Calculated properties

With GGA-PBE, we obtain for a (001)-oriented orthorhombic titanium oxide TiO2 surface (space group Pnma) (slab thickness = 4.5 Å) a mean NN distance of 1.866 Å, a film thickness t from the outermost nuclear positions of 3.204 Å and a closest atom–atom distance of 1.813 Å.
With GGA-PBEsol, we obtain for a (10-10)-oriented trigonal hafnium zirconium nitride HfZr2N3 surface (space group P-3m1) (slab thickness = 8.3 Å) a mean NN distance of 2.140 Å, a film thickness t from the outermost nuclear positions of 7.034 Å and a closest atom–atom distance of 2.020 Å.